Calculated properties

Ba$_{4}$Bi$_{3}$ (I-43d, no. 220); r2SCAN+rVV10; mean atoms-in-molecules (AIM) basin volume for Ba: 31.3 Å^3; mean atoms-in-molecules (AIM) basin volume for Bi: 57.3 Å^3
V4W3Mo (Pmmm); r2SCAN meta-GGA; interband ε$_{2}$ at 0.5 eV: 40; interband ε$_{2}$ at 0.75 eV: 29; interband ε$_{2}$ at 1 eV: 27; interband ε$_{2}$ at 1.25 eV: 25; interband ε$_{2}$ at 1.5 eV: 26; interband ε$_{2}$ at 2 eV: 25
CeCuOTe (P2$_{1}$/m, no. 11); r2SCAN meta-GGA; formation energy: -2.02 eV atom⁻¹
Na5Li3Ti5O14 (P1); r2SCAN meta-GGA; hole mass m$_{h}$ at 12 degrees from [011]: 2.0 mₑ; hole eff. mass (2° from a): 4.5 mₑ; hole mass m$_{h}$ at 9 degrees from [01−1]: 26 mₑ
Ti$_{2}$CrFeIr$_{2}$Al$_{2}$ (P-4m2, no. 115); r2SCAN meta-GGA; Ti 3d partial density of states at the Fermi level per eV per Ti atom: 0.21; Cr 3d partial density of states at the Fermi level per eV per Cr atom: 0.24; Fe 3d partial density of states at the Fermi level per eV per Fe atom: 0.51; Ir 5d partial density of states at the Fermi level per eV per Ir atom: 0.12; Al 3p partial density of states at the Fermi level per eV per Al atom: 0.082
Fe2OF3 (Imma); r2SCAN+U shifted to the HSE06 gap; long-wavelength limit of the optical refractive index n$_{∞}$: 1.84; high-frequency dielectric constant ε$_{∞}$: 3.40; index of refraction at 589 nm: 1.95; double refraction at long wavelengths: 0.226; birefringence at 589 nm: 0.323; direct absorption edge (α = 1 μm⁻¹): 2.79 eV
C$_{23}$H$_{29}$O$_{4}$P (P1, no. 1); r2SCAN+rVV10; G: 4.1 GPa; E-modulus: 10.9 GPa; lateral contraction ratio ν: 0.33; ρ: 1.26 g cm⁻³; bulk modulus under hydrostatic loading: 10.3 GPa; A^U: 1.2
CaCu$_{3}$Mn$_{2}$Ru$_{2}$O$_{12}$ (C2/m, no. 12); r2SCAN+U; saturation magnetisation μ_0M_s: 0.29 T; spin polarisation P(E$_{F}$): 100 %
AgNb13O33 (C2); r2SCAN meta-GGA; formation energy: -2.80 eV atom⁻¹
MnSnGeO6 (P42nm); r2SCAN+U; hole effective density of states (Nv) at room temperature: 2.4e+19 cm⁻³; VB1–VB2 splitting in the spin channel of the VBM: 0.39 eV; separation of the valence-band edges of the two spin channels: 0.11 eV
KFeSiO$_{4}$ (P6$_{3}$, no. 173); r2SCAN+U; electron effective mass in the ab plane: 18 mₑ
Cs$_{2}$U$_{3}$Se$_{8}$ (C2/m, no. 12); r2SCAN+rVV10; saturation magnetisation μ_0M_s: 0.047 T